formula  space group  functional  result
Ca5Ge2As6  Pbam  r2SCAN meta-GGA  ΔEf -1.02 eV atom⁻¹
Ga2Ge2O7  C2/m  r2SCAN meta-GGA  second-order elastic constant C11 281 GPa; second-order elastic constant C12 164 GPa; second-order elastic constant C13 137 GPa; second-order elastic constant C22 218 GPa; second-order elastic constant C23 111 GPa; second-order elastic constant C33 276 GPa
Mg2Pd5As  Pbam  r2SCAN meta-GGA  ε2^inter(0.5 eV) 54; ε2^inter(0.75 eV) 56; ε2^inter(1 eV) 41; ε2^inter(1.25 eV) 31; ε2^inter(1.5 eV) 30; ε2^inter(2 eV) 21
ordered Mg0.25Cd0.75Te  P-43m  r²SCAN+rVV10  average QTAIM charge of Mg 1.60 e; average QTAIM charge of Cd 0.61 e; average QTAIM charge of Te -0.86 e
Rb2AgPS4  P-1  r²SCAN+rVV10  second-order elastic constant C44 7.6 GPa; second-order elastic constant C55 8.3 GPa; second-order elastic constant C66 11.7 GPa; second-order elastic constant C14 0.2 GPa; second-order elastic constant C15 -3.8 GPa; second-order elastic constant C16 4.5 GPa
CoTiRuO6  P-31c  r²SCAN+U  average QTAIM charge of Co 1.57 e; average QTAIM charge of Ti 2.36 e; average QTAIM charge of Ru 2.17 e; average QTAIM charge of O -1.02 e
ordered Ba0.5Sr0.5F2  R-3m  r2SCAN meta-GGA  electron band mass 0.52 m_0
Ac3NiGa2O9  P-3m1  r²SCAN+U  electron occupation of the 6d subshell per actinium atom 1.0; mean energy of the filled actinium 6d states measured from the Fermi level -3.14 eV; electron occupation of the 5f subshell per actinium atom 0.4; mean energy of the filled actinium 5f states measured from the Fermi level -2.86 eV; electron occupation of the 2p subshell per oxygen atom 4.8; mean energy of the filled oxygen 2p states measured from the Fermi level -2.70 eV
Fr2MnBr6  Fm-3m  r²SCAN+U+rVV10  average QTAIM charge of Fr 0.86 e; average QTAIM charge of Mn 1.45 e; average QTAIM charge of Br -0.53 e
SrV13O18  P1  r²SCAN+U  density 5.06 g/cm^3
Na3Ca2MoO6  C2/m  HSE06 hybrid DFT  magnitude of the largest Mo magnetic moment within atomic spheres 0.52 Bohr magnetons
Cs2TlUCl8  P2/m  r²SCAN+U  nearest-neighbour bond length d(U–Cl) 2.53 Å; nearest-neighbour bond length d(Tl–Cl) 3.08 Å; nearest-neighbour bond length d(Cs–Cl) 3.26 Å
LaZn2Al  Amm2  r2SCAN meta-GGA  average Bader volume of La 23.0 Å3; average Bader volume of Zn 20.2 Å3; average Bader volume of Al 19.2 Å3
C5H12ClNO2  P21  r²SCAN+rVV10  electron mass 2° off the a-axis 2.5 m_0; electron effective mass along [010] 18 m_0; electron effective mass at 2° from c* 30 m_0
Ba3In4Ge4  Immm  r2SCAN meta-GGA  product of resistivity and electron mean free path along the least favourable axis 40.8 ×10⁻¹⁶ Ω m²
C16H8Br2F4N2  P-1  r²SCAN+rVV10  Br quadrupolar coupling constant CQ (absolute value) 636 MHz; maximum bromine nuclear quadrupole resonance (NQR) frequency 318 MHz